Simulation summary

Crystal & Symmetry & Case & Functional & Remark & Result \\
\hline
cristobalite-like GeSe₂ & I4̄2d, No. 122 & point defect Co_Ge, using elemental reference phases for the atomic chemical potentials & HSE06 & a hybrid suits this metal reservoir poorly; not checked against measurements & E_form (E_F at midgap) 0.50 eV; stable charge state q at midgap E_F -2 e; formation energy (charge 0, Fermi level at VBM) 1.35 eV; formation energy (charge -1, Fermi level at VBM) 1.86 eV; formation energy (charge -2, Fermi level at VBM) 2.95 eV \\
luzonite AlGa₃As₄ & P4̄3m, No. 215 & point defect B_Ga, ordered structure, atoms exchanged with the bulk elements & HSE06 & not checked against measurements & E_form (E_F at midgap) 1.72 eV; stable charge state q at midgap E_F 0.00 e; formation energy (charge 0, Fermi level at VBM) 1.72 eV \\
Ga₇AlAs₈ (gallium aluminum arsenide) & F4̄3m, No. 216 & point defect Sn_Ga, atomically ordered alloy, substitution at the 4a Wyckoff site, 4 neighbouring As atoms, average site–As distance 2.46 Å, atoms exchanged with the pure elements & HSE06 & not checked against measurements & E_form (E_F at midgap) 0.99 eV; stable charge state q at midgap E_F 1 e; formation energy (charge +1, Fermi level at VBM) 0.25 eV \\
1T-HfS₂ & - & point defect Arᵢ, using elemental reference phases for the atomic chemical potentials & rev-vdW-DF2 with HSE06 band edges & a lower state may be missing; not converged with the cell's size; not checked against measurements & E_form (E_F at midgap) 2.76 eV; stable charge state q at midgap E_F 0.00 e \\